First-principles data

* α-cristobalite SiO2(101) with 4.9 single silanols per nm², band of the O-H stretch of weakly hydrogen-bonded OH bonded to Si (the higher in wavenumber of 2 such; 2 modes per cell) at the reacting site before the step Hf-O-H* + ZrCl4 → Hf-O-ZrCl3* + HCl (earlier: HfCl4 binds at O-H and loses Cl as HCl, then H2O replaces the grafted group's Cl with OH, releasing HCl (three times)), 1.6 nm² cell: PBEsol (remark: not checked against measurements; rough, from few k-points) infrared intensity (per cell, summed over both in-plane directions) 670 km/mol
* (2×1)-reconstructed Si(001) with all other surface sites left bare, band of the bend of SiH bonded to Ge and two Si (mixed with the bend of SiH bonded to three Si; the higher in wavenumber of 2 such; one mode per cell) at the reacting site after the step SiH2* → SiH* + H* (bridging neighbouring atoms of two dimers in one row (Si and Ge)), 2.4 nm² cell: rev-vdW-DF2 (remark: not checked against measurements; the product may have lower forms) infrared intensity (per cell, field normal to the surface) 0.0 km/mol
* β-Si₃N₄(101̄0) with 4.5 NH₂/nm² and 4.5 NH/nm², band of the symmetric C-H stretch of CH3 bonded to Si (3 modes per cell) at the reacting site after the step N-H* + SiMe3(NMe2) → N-SiMe3* + HNMe2, 1.3 nm² cell: PBEsol (remark: not checked against measurements; the product may have lower forms; rough, from few k-points) infrared intensity (per cell, summed over both in-plane directions) 13 km/mol
* pristine Ru(0001) slab, band of the bend of CH bonded to two C and Ru (mixed with the bend of NH bonded to C and Ru; the 3rd highest in wavenumber of 7 such; one mode per cell) at the reacting site after the step aniline → NHPh* + H* (aniline dissociates at a bond to H), 1.0 nm² cell: r2SCAN+rVV10 (remark: not checked against measurements; the product may have lower forms) infrared intensity (per cell, field normal to the surface) 0.0 km/mol
* pristine Ir(111) slab, band of the antisymmetric deformation of CH3 bonded to C (4 modes per cell) at the reacting site before the step ZnEt* → Zn* + Et* (earlier: ZnEt2 dissociates at its bond to Et), 1.0 nm² cell: r2SCAN+rVV10 (remark: not checked against measurements; noisy force constants) infrared intensity (per cell, field normal to the surface) 2.0 km/mol
* bare monoclinic ZrO2(-111), band of the antisymmetric Si-C stretch of CH3 bonded to Si (mixed with the rock of CH3 bonded to Si; 2 modes per cell) at the reacting site after the step SiMe3(NMe2) → SiMe3* + NMe2*, 1.3 nm² cell: PBEsol (remark: not checked against measurements; the product may have lower forms) infrared intensity (per cell, field normal to the surface) 0.1 km/mol
* Ge(100)-(2×1):H,OH (one of each per dimer, OH at the same end of every dimer in a row), band of the Ge-O stretch of O bonded to Ge and Hf (mixed with the Hf-O stretch of O bonded to Ge and Hf; the lower in wavenumber of 2 such; one mode per cell) at the reacting site after the step O-H* + Hf(NMe2)4 → O-Hf(NMe2)3* + HNMe2, 1.3 nm² cell: rev-vdW-DF2 (remark: not checked against measurements; the product may have lower forms) infrared intensity (per cell, field normal to the surface) 9.0 km/mol
* amorphous InGaZnO₄ surface carrying 6.9 × 10¹⁴ OH/cm², band of the bend of OH bonded to Al, Ga and In (the higher in wavenumber of 2 such; one mode per cell) at the reacting site after the step O-H* + O-AlMe2* → (O)2AlMe* + CH4 (earlier: AlMe3 monomer binds at O-H and loses Me as CH4), 1.2 nm² cell: PBEsol (remark: not checked against measurements; one small patch, and a learned potential made the glass; another conformer than in r2SCAN+rVV10; the product may have lower forms) infrared intensity (per cell, field normal to the surface) 20 km/mol
* (101̄0) face of AlN whose topmost Al atoms each carry one NH₂ and whose topmost N atoms each carry one H, band of the rock of NH2 bonded to Al (mixed with the Al-N stretch of NH2 bonded to Al; the lower in wavenumber of 2 such; 2 modes per cell) at the reacting site before the step N-H* + N-Hf(NH2)3* → (N)2Hf(NH2)2* + NH3 (earlier: HfCl4 binds at N-H and loses Cl as HCl, then NH3 replaces the grafted group's Cl with NH2, releasing HCl (three times)), 0.9 nm² cell: PBEsol (remark: not checked against measurements; another conformer than in r2SCAN+rVV10) infrared intensity (per cell, field normal to the surface) 17 km/mol
* hydroxylated m-HfO₂(1̄11) with 2.3 terminal and 2.3 bridging OH groups per nm², band of the Si-N stretch of N bonded to two C, Hf and Si (mixed with the symmetric Si-C stretch of CH3 bonded to Si; one mode per cell) at the reacting site after the step O-H* + SiMe2(NMe2)2 → O-SiMe2(NMe2)* + HNMe2, 1.3 nm² cell: PBEsol (remark: not checked against measurements; the product may have lower forms) infrared intensity (per cell, field normal to the surface) 12 km/mol
* pristine Mo(110) slab, band of the antisymmetric C-H stretch of CH3 bonded to C (the 3rd highest in wavenumber of 3 such; one mode per cell) at the reacting site after the step ZnEt2 → ZnEt* + Et*, 1.1 nm² cell: r2SCAN+rVV10 (remark: not checked against measurements; the product may have lower forms) infrared intensity (per cell, field normal to the surface) 31 km/mol